Computed values

PdAu (R-3m, #166) by a learned potential, quasi-harmonic to first order, on a structure that the potential relaxed and DFT didn't => thermal expansion coefficient along the c axis at 300 K from a machine-learned potential 11.1 ppm/K
Al2GeTe (I-42d, #122) by a learned potential, quasi-harmonic to first order, on a structure that the potential relaxed and DFT didn't => thermal expansion coefficient along the c axis at 300 K from a machine-learned potential 4.4 ppm/K
B3 AlAs by a learned potential, quasi-harmonic to first order, on a structure that the potential relaxed and DFT didn't => thermal expansion coefficient along the c axis at 300 K from a machine-learned potential 4.0 ppm/K [observed: linear thermal expansion coefficient 5.2 10⁻⁶/K (sphalerite, 300 to 1100 K, mean, from lattice parameter data)]
rock-salt LaSb (Fm-3m, #225) by a learned potential, quasi-harmonic to first order, on a structure that the potential relaxed and DFT didn't => thermal expansion coefficient along the c axis at 300 K from a machine-learned potential 9.8 ppm/K
HfTa3C4 (Pm-3m, #221) by a learned potential, quasi-harmonic to first order, on a structure that the potential relaxed and DFT didn't => thermal expansion coefficient along the c axis at 300 K from a machine-learned potential 5.5 ppm/K
D022 TaNi3 (I4/mmm, #139) by a learned potential, quasi-harmonic to first order, on a structure that the potential relaxed and DFT didn't => thermal expansion coefficient along the c axis at 300 K from a machine-learned potential 12.4 ppm/K
h-YMnO3 (P63cm, #185) by a learned potential, quasi-harmonic to first order, on a structure that the potential relaxed and DFT didn't => thermal expansion coefficient along the c axis at 300 K from a machine-learned potential 0.9 ppm/K
Ba3In2O6 (I4/mmm, #139) by a learned potential, quasi-harmonic to first order, on a structure that the potential relaxed and DFT didn't => thermal expansion coefficient along the c axis at 300 K from a machine-learned potential 16.2 ppm/K
ordered BeTe0.5Se0.5 (I-42d, #122) by a learned potential, quasi-harmonic to first order, on a structure that the potential relaxed and DFT didn't => thermal expansion coefficient along the c axis at 300 K from a machine-learned potential 7.4 ppm/K
half-Heusler ZrIrAs by a learned potential, quasi-harmonic to first order, on a structure that the potential relaxed and DFT didn't => thermal expansion coefficient along the c axis at 300 K from a machine-learned potential 6.2 ppm/K
ZnAlPS (R3m, #160) by a learned potential, quasi-harmonic to first order, on a structure that the potential relaxed and DFT didn't => thermal expansion coefficient along the c axis at 300 K from a machine-learned potential 5.1 ppm/K